Compound; Case; Method; Remark; ⁶⁷Zn quadrupolar coupling constant C_Q [MHz]; Quadrupolar asymmetry parameter ηQ
low-density non-crystalline InGaZnO4 (mass density 5.24 g/cm³); "Zn atom (bonded to 4 O; 3.99 Å from the defect) at interstitial H (charge -1; as a hydroxyl; nearest metals Zn at 2.6 Å, In at 2.7 Å, In at 2.7 Å, Ga at 3.0 Å and Ga at 3.3 Å)"; r2SCAN; "such values missed their lab check; a learned potential made the glass; metals trap two of the electrons, and in HSE06 such forms are almost never as stable as charge +1; includes a lasting rearrangement of the glass"; -22.8; 0.32